Computed values

compound; symmetry; system; theory; remark; result
beta-gallium sesquioxide; C2/m; complex formed by an O vacancy and a substitutional Sn impurity at the Ga site, on the Ga site with 4 O neighbours at a mean 1.84 Å and the O site with 3 Ga neighbours at a mean 1.91 Å, net spin 1 μB at charge +2 and 0 μB at charge +1, in a metastable form at charge +2; r²SCAN + one-dimensional multiphonon theory with HSE06 coupling; "one charge is never the lowest (negative U); the pair isn't bound at some charges; the host also self-traps holes; the repulsion is overstated; such values missed their lab check badly, and real capture can be far faster"; hole capture cross-section σ_p at 300 K via direct multiphonon emission, defect charge q = +1 before capture 1.8e-21 cm²
lone Cr adatom at a step of W(110) whose edge runs along a close-packed row; -; -; transition-state theory on RPBE with r²SCAN+rVV10's prefactor; "the same calculation in r2SCAN+rVV10 missed its lab check on barriers; functionals disagree on its spin"; "rate constant k(25 °C) per path for descent of the step by hopping 0.18 s⁻¹; rate constant k(100 °C) per path for descent of the step by hopping 82 s⁻¹; rate constant k(250 °C) per path for descent of the step by hopping 88000 s⁻¹; rate constant k(400 °C) per path for descent of the step by hopping 4.2e+06 s⁻¹"